At the hybrid DFT (HSE06) level, AuAg4In (11-20) (No. 156) (4.4 Å film) shows a computed bandgap of 0.00 eV.